When an iron substitutional on palladium in palladium selenite [C2/m] is calculated with r2SCAN+rVV10 with HSE06 band edges, the transition level above valence band (+1/0) is 0.68 eV and the transition level below conduction band (+1/0) is 1.52 eV.